GaPd2MgSr (space group I-4m2, tetragonal)
functional: DFT-r2SCAN
ρab (phonon-limited, 300 K): 11.11 uOhm cm
300 K lattice-scattering resistivity along c: 17.48 uOhm cm
EPC constant λ: 0.315
conduction-electron mean free path at 300 K: 11.72 nm